DFT results

tetragonal LaScMnGe₂ [I-4m2] | DFT (r2SCAN) | quadrupole coupling size (Sc): 5.94 MHz | highest NQR line (Sc): 1.27 MHz | field gradient Vzz (Mn): -0.15 ×10²¹ V/m² | field gradient's asymmetry (Mn): 0.00 | quadrupole coupling size (Mn): 1.18 MHz | highest NQR line (Mn): 0.355 MHz